Calculations on an O atom (bonded to 2 In, 1 Ga and 1 Zn; 2.77 Å from the defect) at an O vacancy (charge 0; the missing O was bonded to 3 In and 1 Zn; nearest metals Zn at 1.6 Å, In at 1.6 Å, In at 2.3 Å, In at 2.5 Å and Ga at 3.6 Å) in a-InGaZnO4 with r²SCAN (remark: such values missed their lab check; a learned potential made the glass) yield a nuclear quadrupole coupling constant C_Q of ¹⁷O of 2.80 MHz and a quadrupole asymmetry parameter η of 0.78.
With r²SCAN on HSE06 geometries, we obtain for an yttrium vacancy defect (Vac_{Y}) in cubic yttria (charge -2, spin 1/2, on the Y site with 6 O at a mean 2.28 Å, about C1 symmetry, nucleus: Y with 6 O at 2.11 to 2.41 Å, 2.41 Å from the atom with the most spin) (remark: this charge is never the stable one; the isotropic part lacks core polarization) a ⁸⁹Y isotropic hyperfine coupling constant of 5.44 MHz and an anisotropic ⁸⁹Y hyperfine parameter b (A∥ = a + 2b) of -0.90 MHz.
With transition-state theory with Eckart tunneling on PW6B95-D3(BJ)//ωB97X-D3(BJ), we obtain for the vapor-phase conversion of WOCl4 and Al(C2H5)3 into WO(C2H5)Cl3 and Al(C2H5)2Cl by exchange of ligands (remark: not checked against measurements; overstated, as the saddle lies below the reactants) a common logarithm of the high-pressure limiting rate coefficient in cm³ molecule⁻¹ s⁻¹ at 100 °C of -12.5, a common logarithm of the high-pressure limiting rate coefficient in cm³ molecule⁻¹ s⁻¹ at 200 °C of -13.3, a common logarithm of the high-pressure limiting rate coefficient in cm³ molecule⁻¹ s⁻¹ at 300 °C of -13.7 and a common logarithm of the high-pressure limiting rate coefficient in cm³ molecule⁻¹ s⁻¹ at 400 °C of -14.0.
With r²SCAN, we obtain for a Ga atom (bonded to 4 O; to 5 O without the defect; 3.90 Å from the defect) at an O vacancy (charge +2; the missing O was bonded to 3 Ga; nearest metals Ga at 1.9 Å, Ga at 2.0 Å, Ga at 2.1 Å, Ga at 2.7 Å and Ga at 2.9 Å) in a-Ga2O3 (remark: such values missed their lab check; a learned potential made the glass) a ⁷¹Ga quadrupolar coupling constant C_Q of 23.7 MHz and a quadrupole asymmetry parameter η of 0.77.
With rev-vdW-DF2, we obtain for Zn(C2H5)2 on Mo(110) (remark: this method missed its lab check on binding energies; some starts fell apart, so it may be short-lived) an adsorption free energy in the harmonic approximation at 200 °C and 10 Pa of -0.46 eV, an adsorption free energy in the harmonic approximation at 300 °C and 10 Pa of -0.20 eV and an adsorption free energy in the harmonic approximation at 400 °C and 10 Pa of 0.05 eV.
With rev-vdW-DF2, we obtain for substitutional Cu at the Si site 2.5 Å below the Ni/Si-terminated NiSi(111) surface (cell edges b₀ < a₀ < c₀) (remark: this method missed its lab check on pure metals; run without spin, though it may be magnetic) a substitution energy E_sub (Cu on the Si site, elemental solid reference states) of 1.36 eV and an energy of segregation from the corresponding site 4.9 Å deep to this site (negative if favorable) of 0.13 eV.
Calculations on the reaction cyclo[CH(SiCl3)CHCHCHCH]* → (Cp)* + SiCl3* on Ru/Si-terminated CsCl-type RuSi(110) with RPBE//rev-vdW-DF2 yield an activation barrier relative to the adsorbed reactant of 2.31 eV and a transition-state level on the energy profile, with the gas-phase reactant as zero of 2.35 eV.
With optB88-vdW//rev-vdW-DF2, we obtain for Ta(NH2)Cl3_ad + H_ad → Ta(NH2)Cl2_ad + HCl_ad on TaN(10-11) (ε phase, N-terminated) (remark: the same calculation in rev-vdW-DF2 missed its lab check; the saddle is mainly another motion than the bond's breaking; a reactant or product has no intact minimum) an activation energy relative to the separately adsorbed reactants of 3.07 eV.